amorphous InGaZnO4 of low density (5.24 g/cm³), O atom (bonded to 2 Ga and 1 Zn; 2.93 Å from the defect) at an O vacancy holding one H (charge -1; as H on metal; the missing O was bonded to 2 Ga and 2 Zn; nearest metals Ga at 1.8 Å, Zn at 2.5 Å, Ga at 2.9 Å, In at 3.3 Å and Zn at 3.5 Å) by HSE06 on r2SCAN geometries (remark: such values missed their lab check; a learned potential made the glass; it may ionize in a larger cell; metals trap two of the electrons, and in HSE06 such forms are almost never as stable as charge +1; includes a lasting rearrangement of the glass) -> nuclear quadrupole coupling constant C_Q of ¹⁷O 5.43 MHz